Computed values

GeH4 on the 2×1 Si(100) surface, each dimer half NH2- and half H-terminated, with the NH2 ends all on one side of the row, 0.85 intact molecules per nm² | ωB97M-V//r2SCAN+rVV10 (remark: not checked against measurements) | E_slab+ads − E_slab − E_ads,free -0.24 eV
CF2 adsorbed on fluorinated wurtzite ZnO(0001), with 5.6 bridging F per nm², coverage 0.92 per nm², intact | r2SCAN+rVV10 (remark: not checked against measurements; the slab has an unscreened polarization field; a bond of the surface opens) | E_slab+ads − E_slab − E_ads,free -2.31 eV
W(CO)6 adsorbed on the hydroxylated (110) surface of rutile SnO2 carrying 4.7 terminal and 4.7 bridging OH per nm², 0.78 intact molecules per nm² | HSE06-D3//r2SCAN+rVV10 (remark: not checked against measurements; depends on the slab's thickness) | E_slab+ads − E_slab − E_ads,free -0.53 eV
SiHCl3 on the 2×1 Ge(100) surface, each dimer half OH- and half H-terminated, with the OH ends all on one side of the row, 0.78 intact molecules per nm² | ωB97M-V//r2SCAN+rVV10 (remark: not checked against measurements; at best metastable, as a reacted form is lower in r2SCAN+rVV10) | E_slab+ads − E_slab − E_ads,free -0.64 eV
Ir(acac)(CO)2 adsorbed on Ir(211) precovered with 1.6 acac per nm², 1.82 nm² cell, acac: acetylacetonate | optB88-vdW//rev-vdW-DF2 (remark: the same calculation in rev-vdW-DF2 missed its lab check on clean surfaces; the layer rearranges into a higher form than its reference, and a lower one may exist; the layer has a lower arrangement that the search missed; the search may have missed a lower arrangement of the layer) | chemisorption or physisorption energy (negative if bound) -3.47 eV | weakening of adsorption relative to the clean surface (positive if weaker) 0.77 eV
HCHO on Al-terminated Ni2Al3(10-11) | rev-vdW-DF2 (remark: this method missed its lab check) | chemisorption or physisorption energy (negative if bound) -2.61 eV | formation energy E_f with respect to gaseous CH4, H2O and H2 -0.27 eV
MoI4 adsorbed on Si-terminated tetragonal MoSi2(112) precovered with 4.0 N(CH3)2 per nm², 1.24 nm² cell | rev-vdW-DF2 (remark: this method missed its lab check on clean surfaces; it may split as it lands) | chemisorption or physisorption energy (negative if bound) -0.60 eV
GeCl4 on clean monoclinic ZrO2(-111), 0.75 intact molecules per nm² | r2SCAN+rVV10 (remark: not checked against measurements; at best metastable, as a reacted form is lower in r2SCAN+rVV10) | E_slab+ads − E_slab − E_ads,free -1.77 eV
adsorbed Si2Cl6 on the Ni-terminated δ-phase Ni2Si(100) slab (lattice parameters b < a < c) with a preadsorbed Si coverage of 13.4 nm⁻², supercell area of 1.05 nm² | r2SCAN+rVV10//rev-vdW-DF2 (remark: the same calculation in rev-vdW-DF2 missed its lab check on clean surfaces) | chemisorption or physisorption energy (negative if bound) -0.61 eV
BCl3 on the GaN(0001) surface with three F atoms per four top-layer Ga, 0.95 intact molecules per nm² | r2SCAN+rVV10 (remark: not checked against measurements; the slab has an unscreened polarization field; a bond of the surface opens) | E_slab+ads − E_slab − E_ads,free -1.96 eV
WF6 on bare (unpassivated) zincblende ZnS(110), 0.82 intact molecules per nm² | ωB97M-V//r2SCAN+rVV10 (remark: the same calculation in r2SCAN+rVV10 missed its lab check) | E_slab+ads − E_slab − E_ads,free -0.41 eV
N2O adsorbed on Rh(111) precovered with 9.9 O per nm², 1.01 nm² cell | RPBE//rev-vdW-DF2 (remark: the same calculation in rev-vdW-DF2 missed its lab check on clean surfaces; the search may have missed a lower arrangement of the layer) | chemisorption or physisorption energy (negative if bound) 0.12 eV
MoCl5 adsorbate on monoclinic HfO2(001) bearing 7.6 bridging F per nm² from fluorination, 0.95 intact molecules per nm² | r2SCAN+rVV10 (remark: not checked against measurements; one of several forms of this termination; the surface is metastable, as it has a lower form) | E_slab+ads − E_slab − E_ads,free -1.78 eV
IrF6 on Si-terminated IrSi(011) (cell axes b < a < c) pre-covered with 10.2 H/nm², supercell area of 1.57 nm² | rev-vdW-DF2 (remark: this method missed its lab check on clean surfaces) | chemisorption or physisorption energy (negative if bound) -4.02 eV
CoCp(CO)2 adsorbed on a free monolayer of MoS2, with one top S in 16 missing, 0.72 intact molecules per nm² | rev-vdW-DF2//r2SCAN+rVV10 (remark: not checked against measurements; at best metastable, as a reacted form is lower in r2SCAN+rVV10) | E_slab+ads − E_slab − E_ads,free -0.56 eV
Co(acac)2 adsorbed on Al/Co-terminated CoAl(110), acac: acetylacetonate | rev-vdW-DF2 (remark: this method missed its lab check; the program warned about an electronic state) | chemisorption or physisorption energy (negative if bound) -3.23 eV
Ni(dmap)2 adsorbed on Al/Ni-terminated NiAl(110) precovered with 2.4 CH3 per nm², 1.64 nm² cell, dmap: 1-dimethylamino-2-propoxide | RPBE//rev-vdW-DF2 (remark: the same calculation in rev-vdW-DF2 missed its lab check on clean surfaces) | chemisorption or physisorption energy (negative if bound) 0.17 eV | weakening of adsorption relative to the clean surface (positive if weaker) 0.46 eV
C2H6 on the bare GaAs(110) surface, 0.74 intact molecules per nm² | RPBE-D3//r2SCAN+rVV10 (remark: the same calculation in r2SCAN+rVV10 missed its lab check) | E_slab+ads − E_slab − E_ads,free -0.23 eV
Pt(MeCp)Me3 adsorbed on fluorinated rutile TiO2(110), with 5.2 terminal F and 5.2 bridging F per nm², 0.87 intact molecules per nm² | r2SCAN+rVV10 (remark: not checked against measurements; the gap nearly closes, so it's sensitive to the cell and method; depends on the slab's thickness; the surface is metastable, as it has a lower form) | E_slab+ads − E_slab − E_ads,free -0.93 eV
MoF4 adsorbed on the Si-terminated Mo3Si(110) surface precovered with 17.7 Si atoms/nm², supercell area of 1.35 nm² | optB88-vdW//rev-vdW-DF2 (remark: the same calculation in rev-vdW-DF2 missed its lab check on clean surfaces; the surface itself rearranges; the search may have missed a lower arrangement of the layer) | chemisorption or physisorption energy (negative if bound) -2.08 eV
SiH(NMe2)3 adsorbed on fluorinated bixbyite Y2O3(111), with 3.1 bridging F per nm², 0.52 intact molecules per nm² | RPBE-D3//r2SCAN+rVV10 (remark: not checked against measurements) | E_slab+ads − E_slab − E_ads,free -0.96 eV
Hhfac (enol tautomer)/clean Cu(100), 0.99 intact molecules per nm² | rev-vdW-DF2 (remark: the same calculation in r2SCAN+rVV10 missed its lab check) | E_slab+ads − E_slab − E_ads,free -0.96 eV
SiH4* on Mo(110) with C5H5 preadsorbed at 2.3 nm⁻², supercell area of 1.75 nm² | rev-vdW-DF2 (remark: this method missed its lab check on clean surfaces; an adsorbed state may be short-lived; it may split as it lands) | chemisorption or physisorption energy (negative if bound) -2.50 eV
adsorbed HCl on Si-terminated NbSi2(10-12) carrying 13.7 pre-adsorbed O per nm², supercell area of 1.53 nm² | r2SCAN+rVV10//rev-vdW-DF2 (remark: the same calculation in rev-vdW-DF2 missed its lab check on clean surfaces; the surface itself rearranges; the layer rearranges into a lower form than its reference; an adsorbed state may be short-lived; only a state on top of the layer, and a chemisorbed one may have been missed; may include a further rebuilding of the surface) | chemisorption or physisorption energy (negative if bound) -0.27 eV